First-principles data

compound, space group, system, theory, calculated band gap [eV], observed
tetragonal B3Cr5, "I4/mcm, No. 140", "+1.5% biaxial strain in the (001) plane, other dimensions held", HISS, 0.0, "unstrained B3Cr5 (I4/mcm): band gap 0 eV (metallic, no gap)"
hexagonal Ge4Rh6Y, "P-6m2, No. 187", -, TPSS, 0.0, -
cubic Fe2MnPd, "Fm-3m, No. 225", at 10 GPa, HSE06, 0.0, -
wolframite indium niobate, -, +0.8% uniaxial strain along [100], HSE06, 4.8, -
tetragonal GaMoNb4, "P4/mcc, No. 124", -, HSE06, 0.0, -
orthorhombic CTa2Ti, "Cmmm, No. 65", on the lattice of ZrTa2C, r2SCAN, 0.0, -
BNH5Br, Cmc21, on the lattice of BNH5Cl, r2SCAN+D3(BJ), 5.8, -
Zr4CuNi, I422, -, r2SCAN, 0.0, -
TiPtS3Te, P3m1, -, LAK, 0.0, -
rhombohedral CoGe2IrSi2, "R-3m, No. 166", -, r2SCAN, 0.0, -
C5H4N2O2, P21/m, -, HISS, 5.1, -
trigonal MoNb2O6, "P-31m, No. 162", -, LDA, 0.0, -